[r²SCAN+U] monoclinic NaTl2CeBr6 (sodium thallium cerium bromide) [No. 14]: magnetic moment = 0.10 μB/atom
[r²SCAN shifted to the HSE06 gap] rhombohedral Cs2CuAl3F12 (cesium copper aluminum fluoride) [No. 166]: n_∞ = 1.45, electronic dielectric constant = 2.09, refractive index at 589 nm = 1.45, optical birefringence (λ → ∞) = 0.004, refractive-index anisotropy at 589 nm = 0.004, reciprocal dispersive power = 94
[r²SCAN+rVV10 shifted to the HSE06 gap] orthorhombic K2LiPSe4 [No. 70]: n_∞ = 2.08, electronic dielectric constant = 4.32, refractive index at 589 nm = 2.19, optical birefringence (λ → ∞) = 0.039, refractive-index anisotropy at 589 nm = 0.071, photon energy at which the direct absorption coefficient reaches 1 μm⁻¹ = 2.83 eV
[r²SCAN+SOC] rhombohedral Cs3Sc2Cl9 (cesium scandium chloride) [No. 167]: valence-band spin splitting = 0.00 meV, valence-band spin-splitting coefficient α = 0.00 eV Å, conduction-electron spin splitting = 0.00 meV, spin-splitting strength α in the conduction band = 0.00 eV Å
[r²SCAN+U] Ba2PuSbO6 [C2/m]: avg. Bader charge (Ba) = 1.58 e, avg. Bader charge (Pu) = 2.08 e, avg. Bader charge (Sb) = 3.02 e, avg. Bader charge (O) = -1.38 e
[r²SCAN] YZr2Ga9 [P4/mmm]: Y 4d PDOS at E_F (states/eV/Y atom) = 0.26, Zr 4d PDOS at E_F (states/eV/Zr atom) = 0.45, Ga 4s PDOS at E_F (states/eV/Ga atom) = 0.087, Ga 4p PDOS at E_F (states/eV/Ga atom) = 0.18
[r²SCAN] Mn3S4 [P-1]: Mn 3d PDOS at E_F (states/eV/Mn atom) = 0.10, S 3p PDOS at E_F (states/eV/S atom) = 0.093
[r²SCAN] rhombohedral intermetallic Sr2Cu5Au12 [No. 166]: Cu 3d electron count per atom (filled states) = 9.8, occupied Cu 3d band center relative to the Fermi level = -2.54 eV, Au 5d electron count per atom (filled states) = 9.8, occupied Au 5d band center relative to the Fermi level = -4.64 eV